Computed values

gas-phase reaction of PtCl₂(CO) with CH₃CH₂I giving the oxidative-addition product Pt(C₂H₅)Cl₂I(CO) by ωB97X-D3(BJ) => Hirshfeld partial charge on Pt in the reaction product 0.46 e
PtCl₂(CO)₂ + SiH₂ → Pt(SiH₂Cl)Cl(CO)₂ (insertion, gas phase) by ωB97X-D3(BJ) => Hirshfeld partial charge on Pt in the reaction product 0.20 e, Hirshfeld partial charge on Si in the reaction product 0.18 e
the gas-phase oxidative addition Pt(CH3)2(cod) + NH3 → PtH(CH3)2(NH2)(cod), cod: 1,5-cyclooctadiene by ωB97X-D3(BJ) (remark: the path may end in a higher isomer of the product) => Hirshfeld partial charge on Pt in the reaction product 0.50 e
gas-phase reaction of PtCl₂(CO) with H₂O giving the oxidative-addition product PtH(OH)Cl₂(CO) by ωB97X-D3(BJ) => Hirshfeld partial charge on Pt in the reaction product 0.54 e
gas-phase reaction of Pt(CH₂CHCH₂)₂ with HI giving the oxidative-addition product PtH(CH₂CHCH₂)₂I by ωB97X-D3(BJ) (remark: a species has a lower, rearranged form) => Hirshfeld partial charge on Pt in the reaction product 0.41 e
gas-phase reaction of Pt(CH₃)₂ with H₂O giving the oxidative-addition product PtH(CH₃)₂(OH) by ωB97X-D3(BJ) => Hirshfeld partial charge on Pt in the reaction product 0.45 e
gas-phase insertion Pt(CH3)3Cp + SiH2 → Pt(SiH2CH3)(CH3)2Cp by ωB97X-D3(BJ) => Hirshfeld partial charge on Pt in the reaction product 0.40 e, Hirshfeld partial charge on Si in the reaction product 0.20 e